According to DFT-HSE06, Mg on Si's site next to Si on C's site in 4H-SiC (P63mc) (on the hexagonal site of Si and the quasi-cubic site of C, net spin 1 μB at charge +1 and 0 μB at charge 0, in a metastable form at charge 0) (remark: it has rearranged away from the named sites; one charge is never the lowest (negative U); such values missed their lab check) has an emission linewidth at 0 K for electron capture by the +1 charge state of 0.38 eV.